When a neutral tantalum antisite on the molybdenum site (Ta_Mo) (14-fold site) in orthorhombic Ta3WMo2 [Amm2] (relative to the pure elements, supercell of 36 atoms) is calculated with GGA-PBEsol, the formation energy E_f is -0.03 eV.
We ran GGA-PBE on a neutral tellurium self-interstitial (Te_i) in trigonal CdHg2SeTe2 [P3m1] (relative to the pure elements, supercell of 24 atoms) (remark: doubtful: it includes the strain energy of another functional's geometry) and found that its formation energy E_f is 1.59 eV.
We ran GGA-PBEsol on a neutral indium antisite on the scandium site (In_Sc) in tetragonal ScInN2 [P4/mmm] (relative to the pure elements, supercell of 32 atoms) and found that its formation energy E_f is 4.22 eV.
When a neutral vacant lutetium site (Va_Lu) in B2 LuAu [Pm-3m] (32-atom cell, Au-rich growth conditions) is calculated with PET-OMat-S (machine-learned potential), the formation energy E_f is 0.29 eV.
When a neutral S-on-Pb antisite (site 3 of 3) in SnPb5S4Se2 [P2/m] (24-atom cell, from the pure elements) is calculated with PET-MAD-S 1.6 (machine-learned potential), the formation energy E_f is 3.00 eV.
We ran PET-MAD-S 1.6 (machine-learned potential) on a neutral vacant titanium site (Va_Ti) in B2 FeTi (32-atom cell, Ti-rich growth conditions) and found that its formation energy E_f is 4.15 eV.
When a neutral aluminum antisite on the copper site (Al_Cu) in tetragonal PtNiCuAl3 [I4/mmm] (relative to the pure elements, supercell of 24 atoms) is calculated with GGA-PBE (remark: doubtful: it includes the strain energy of another functional's geometry), the formation energy E_f is 1.02 eV.
We ran GGA-PBEsol on a neutral vacant oxygen site (Va_O) (site 4 of 4) in orthorhombic WRu3O8 [Pmmm] (relative to the pure elements, supercell of 24 atoms) (remark: doubtful: the cells may differ in a second way, such as a distortion that only some of them made, so their differences needn't come from the stated change) and found that its formation energy E_f is 4.60 eV.